Calculated properties

We ran r²SCAN on MgIn2GaSn2 in Ibam and found that its permittivity at 633 nm (ε1) is -26 and its permittivity at 633 nm (ε2) is 32.